{"compound": "YPSe2Te2", "space_group": "No. 187", "method": "PBE+D3(BJ)", "ρ_calc [g/cm^3]": 5.641, "average nearest-neighbor distance ⟨dNN⟩ [Å]": 2.822, "a-axis lattice constant [Å]": 4.009, "c-axis length [Å]": 11.28, "average P-site bond length (6 nearest neighbors) [Å]": 2.790}
{"compound": "InSbSe2", "space_group": "No. 156", "system": "same cell size and shape as AuSbSe2", "method": "DFT (PBE)", "DOS near EF (about ±0.2 eV) [states/eV per atom]": 0.956, "Fermi-surface average of vF [10⁵ m/s]": 2.828}
{"compound": "HfZr2CN2", "space_group": "No. 5", "method": "DFT (PBE)", "computed band gap [eV]": 0.00}
{"compound": "ZnSnO2", "space_group": "P4mm", "method": "vdW-DF-cx", "elastic constant C44 [GPa]": -11.31}
{"compound": "Pd3NiGe2Si2", "space_group": "No. 6", "method": "MACE-MPA-0 (machine-learned potential)", "lowest optical phonon frequency at Γ (imaginary shown as negative) [cm-1]": 85.97}
{"compound": "BiRuFe2O6", "space_group": "R3", "system": "+3.6% shear strain between [0001] and [1-100]", "method": "DFT (PBE)", "DOS near EF (about ±0.2 eV) [states/eV per atom]": 0.487, "spin polarization ratio near the Fermi energy [%]": -85.99, "maximum spin magnetic moment on a single atom [μ_B]": 3.622, "energy difference ΔE with respect to the unstrained lattice [meV/atom]": 0.552, "stress in shear [GPa]": 0.943}
{"compound": "rock-salt MgTe", "method": "BLYP+D3(BJ)", "Debye temperature (elastic) [K]": 321.7}
{"compound": "Sc2Sn2S5", "system": "sheet, same cell size and shape as Sc2Ge2S5", "method": "DFT (PBEsol)", "DOS near EF (about ±0.2 eV) [states/eV per atom]": 0.134}